First-principles data

Within r2SCAN meta-GGA, Au4 Ba2 Ga1 Zn3 [P-4m2] (biaxial ε∥ = +3%, (001) plane) is found to have a DOS within ~0.2 eV of EF of 0.361 states/eV per atom and an avg. in-plane stress (+ = tension) of 1.985 GPa.